First-principles data

Task: estimate the HSE06 result for H_i near the interface of nitrided SiO2 with polar-face 4H-SiC (4.9 Å into the 4H-SiC from interface 1, the Si face, (0001), of 4H-SiC against nitrided SiO2, bonded to 1 C + 1 Si at charge +1, bonded to 2 Si at charge -1) (remark: one site in one model; its depth differs with its charge; this method missed its lab check).
Answer: +1/-1 CTL referenced to the 4H-SiC VBM 1.97 eV, ε(+1/-1) relative to the conduction band minimum of 4H-SiC, measured downward 1.17 eV, thermodynamic charge-state transition energy (+1/-1) measured from the valence band top of amorphous SiO2 4.47 eV and trap depth below the conduction band of amorphous SiO2, +1/-1 transition 3.00 eV